Calculated properties

We ran r²SCAN+SOC on a sheet of HfSe2 (-0.5% biaxial strain in its plane) and found that its calculated smallest direct gap is 1.464 eV.